Calculated properties

TiCo2Pd [P4mm, #99], in the unit cell of MnCo2Pd by GGA-PBE → average DOS within approximately ±0.2 eV of the Fermi level 1.157 states/eV per atom, mean carrier speed at the Fermi energy 2.068 10⁵ m/s, spin polarisation in the vicinity of the Fermi level -26.74 %, largest local magnetic moment (spin contribution) 1.808 μB